DFT results

When tetragonal Sc2Ni3P4 (scandium nickel phosphide) (space group P-4m2, No. 115) is calculated with DFT (r2SCAN), the formation energy from the elements is -1.0 eV per atom.
We ran r2SCAN+rVV10 on Cm3AsSe2 (space group Immm) and found that its formation energy from the elements is -1.9 eV per atom.
When triclinic C12H11Fe2NO8S2 (space group P-1, No. 2) is calculated with r2SCAN+rVV10, the formation energy from the elements is -0.5 eV per atom.
We ran r2SCAN+rVV10 on monoclinic K2GeOS2 (space group C2/m, No. 12) and found that its formation energy from the elements is -1.4 eV per atom.
When triclinic NaAgCuF5 (sodium silver copper fluoride) (space group P-1, No. 2) is calculated with r2SCAN+U, the formation energy from the elements is -1.9 eV per atom.
When rhombohedral Ni5Cr(PO4)6 (space group R3, No. 146) is calculated with r2SCAN+U, the formation energy from the elements is -1.9 eV per atom.
We ran DFT (r2SCAN) on trigonal AcScPd2Ga2 intermetallic (space group P-3m1, No. 164) and found that its formation energy from the elements is -0.9 eV per atom.
We ran DFT (r2SCAN) on LaPd2Ga5 (space group Immm) and found that its formation energy from the elements is -0.6 eV per atom.